Simulation summary

crystal & space group & case & functional & remark & result \\
\hline
TaIrCu4 & F-43m & - & r²SCAN & - & V/N 13 A^3/atom \\
Pd$_4$Au$_4$Ag & No. 139 & - & EAM (force field) & - & VRH shear modulus G 37.45 GPa; polycrystalline Young's modulus (Hill) 104.7 GPa; elastic stiffness c11 233.0 GPa; elastic stiffness c12 120.0 GPa; elastic stiffness c13 155.9 GPa; elastic stiffness c33 197.7 GPa \\
ScCo$_6$Ge$_6$ (10$\bar{1}$1) & No. 191 & t$_{film}$ = 3.8 Å & LDA & - & work function Φ 4.5 eV \\
PtPd$_3$P & No. 12 & iridium-for-platinum substitution, 1 out of 6 & LDA & - & DOS within ~0.4 eV of E$_F$ 0.521 states/eV per atom \\
LaAu$_2$Zn$_2$ (100) & No. 139 & t$_{film}$ = 4.1 Å & GGA-PBEsol & doubtful & DOS within ~0.2 eV of E$_F$ 0.705 states/eV per atom \\
Ni5AlSe2 & I4/mmm & sheet, 2 layers & LDA & - & DOS within ~0.2 eV of E$_F$ 0.480 states/eV per atom \\
alpha-NiMoO4 & C2/m & Co substituting for Mo (site 2 of 2), 1 in 4 & r2SCAN+rVV10 & - & total magnetic moment per cell 11 μB; largest on-site spin moment 2.342 μB \\
BaAgAuF12 & Pmm2 & - & HSE06+D3 & - & average distance between Ag and its 6 nearest neighbours 1.882 Å \\
Sc6ZnTe2 & P-62m & (10-10) surface, 6.7 Å film & r²SCAN & - & average distance from each atom to its closest neighbor 2.849 Å; slab thickness between the outermost nuclei 4.693 Å; smallest interatomic separation 2.708 Å \\
Ba$_2$AuGa$_3$Al$_4$ & No. 115 & strontium-for-barium substitution, 1 out of 8 & HSE06 & - & ΔE$_{sub}$ 0.1 eV \\
BaPt2Zn2 & I4/mmm & (100) surface, 4.3 Å film & r²SCAN & - & specific surface energy 0.9 J m-2 \\
VNiGe & Pnma & (010) surface, 3.6 Å film & HSEsol & doubtful: it includes the strain energy of another functional's geometry & specific surface energy 2.2 J m-2 \\
Heusler HfCo$_2$Al & - & neutral cobalt on the aluminum site, 32-atom host supercell, chemical potentials taken from the elemental phases & r²SCAN & - & energy of formation 2.0 eV \\
Ti4GeC2P & P-6m2 & - & optB86b-vdW & - & DOS within ~0.4 eV of E$_F$ 0.420 states/eV per atom \\
NbIr3 & Pm-3m & Fe substituting for Nb, 1 in 8 & HSE06 & - & DOS within ~0.4 eV of E$_F$ 0.284 states/eV per atom; degree of spin polarisation around E$_F$ 5.49 %; total magnetic moment per cell 4.837 μB; largest on-site spin moment 3.824 μB \\
V$_3$Cr$_4$ (11$\bar{2}$0) & No. 160 & t$_{film}$ = 6.1 Å & HSE06 & doubtful: it includes the strain energy of another functional's geometry & specific surface energy 3.5 J m-2 \\
HfAu$_5$ (100) & No. 12 & t$_{film}$ = 13.2 Å & LDA & doubtful: it includes the strain energy of another functional's geometry & specific surface energy 1.8 J m-2 \\
HfTi$_2$C$_2$N & No. 107 & - & optPBE-vdW & - & DOS within ~0.4 eV of E$_F$ 0.269 states/eV per atom \\
B2 VRu & No. 221 & rhenium-for-vanadium substitution, 1 out of 16 & GGA-PBEsol & - & ΔE$_{sub}$ 1.0 eV \\
D022 NbAl$_3$ & No. 139 & - & LDA & - & DOS within ~0.4 eV of E$_F$ 0.184 states/eV per atom \\
Mo3S2Se4 & - & neutral Se vacancy (site 1 of 4) in a sheet, 27-atom cell & HSE06 & doubtful & EA 4.2 eV \\
Y$_4$PdZn$_2$Al & - & thin film exposing the (10$\bar{1}$0) face, ~7 Å slab cut parallel to the {211} planes of the cubic parent structure & GGA-PBEsol & - & lattice parameter a 4.977 Å; lattice parameter b 24.33 Å; average distance from each atom to its closest neighbor 2.907 Å; distance between the outermost atomic planes 5.772 Å \\
Ba$_2$WO$_5$ & No. 62 & cesium-for-barium substitution (site 1 of 2), 1 out of 8 & GGA-PBEsol & - & total magnetic moment per cell 1 μB; largest on-site spin moment 0.150 μB \\
Ca$_2$IrB & No. 160 & neutral missing iridium atom, 28-atom host supercell, chemical potentials taken from the elemental phases & PET-MAD-S 1.6 (machine-learned potential) & - & energy of formation 1.6 eV \\